{"compound": "SrPb₂Sn", "space_group": "P4/mmm", "method": "r2SCAN, for the best-conducting or the mean polarisation", "ħω_p of the lowest plasmon (most conductive polarisation or polarisation average) [eV]": 12.45}
{"compound": "ThCuPO", "space_group": "R3̄m", "system": "temperature: 300", "method": "Boltzmann equation in r2SCAN", "direction-averaged lattice contribution to the thermal conductivity at 300 K from Boltzmann transport theory at the r2SCAN level [W/(m·K)]": 6.60, "minimum over directions of the r2SCAN lattice thermal conductivity (LTC) at 300 K [W/(m·K)]": 4.10, "lattice thermal conductivity anisotropy κ_max/κ_min at 300 K (r2SCAN)": 1.9, "r2SCAN average phonon linewidth-to-frequency ratio at 300 K [%]": 1.4, "r2SCAN BTE coherent share of κ_lat at 300 K [%]": 2}